formula; space group; system; theory; remark; result
WZrHfC; P-6m2, #187; -3% uniaxial strain along [0001]; DFT (PBE); -; "density of electronic states g(E) within roughly 0.2 eV on either side of the Fermi level 0.872 states/eV per atom; E(ε) − E(0) 10.93 meV atom⁻¹; applied uniaxial stress (σ > 0 for tension) -7.158 GPa"
CuTe; -; free-standing 2D crystal, +1.5% biaxial strain in its plane; DFT (r2SCAN); -; density of electronic states g(E) within roughly 0.2 eV on either side of the Fermi level 0.325 states/eV per atom
Ta2HfC3; Immm, #71; +2.25% biaxial strain in the (001) plane; optB88-vdW; -; "density of electronic states g(E) within roughly 0.2 eV on either side of the Fermi level 0.272 states/eV per atom; E(ε) − E(0) 22.69 meV atom⁻¹; direction-averaged in-plane stress σ_ip (positive for tension) 13.42 GPa"
V2Ta Laves phase; Fd-3m, #227; -3% biaxial strain in the (001) plane; DFT (PBEsol); -; "density of electronic states g(E) within roughly 0.2 eV on either side of the Fermi level 1.123 states/eV per atom; E(ε) − E(0) 21.40 meV atom⁻¹; direction-averaged in-plane stress σ_ip (positive for tension) -8.872 GPa"
BiHf3; P63/mmc, #194; -; r2SCAN+SOC; -; density of electronic states g(E) within roughly 0.2 eV on either side of the Fermi level 1.179 states/eV per atom
HgCu2Zr; Fm-3m, #225; -; MS2; -; "density of electronic states g(E) within roughly 0.2 eV on either side of the Fermi level 0.322 states/eV per atom; Fermi velocity averaged over the Fermi surface 5.815 10⁵ m/s"
AlBNSb; Cm; -2.25% uniaxial strain along [010]; DFT (r2SCAN); -; "density of electronic states g(E) within roughly 0.2 eV on either side of the Fermi level 0.278 states/eV per atom; E(ε) − E(0) 4.529 meV atom⁻¹; applied uniaxial stress (σ > 0 for tension) -2.796 GPa"
VNaO2S; P4/mmm, #123; -; DFT (PBEsol); doubtful; density of electronic states g(E) within roughly 0.2 eV on either side of the Fermi level 0.109 states/eV per atom